DFT results

orthorhombic CuPdBiSe3 (space group P212121, no. 19), (010)-oriented surface, 7.9 Å film
functional: r2SCAN
electron affinity: 5.03 eV